According to transition-state theory on optB88-vdW//r2SCAN+rVV10 (no better than guessing on published processes), the initial uptake of HfCl4 after the inhibitor butanal (100 Pa; a full layer wherever it stays) on amorphous Si3N4 with 4.3 NH2 and 4.3 NH per nm² versus amorphous SiO2 with 4.1 OH per nm² (precursor at 10 Pa) (remark: r2SCAN+rVV10 missed its lab check on sticking probabilities; first steps on ideal surfaces, not a film's selectivity; one patch of a glass that a learned potential made; the slab has a lower form; this approach missed its lab check on selectivity) has a difference in log10 uptake rate between Si3N4 and SiO2 (150 °C, first minus second) of 0.0, a difference in log10 uptake rate between Si3N4 and SiO2 (250 °C, first minus second) of 0.0 and a difference in log10 uptake rate between Si3N4 and SiO2 (350 °C, first minus second) of 0.1.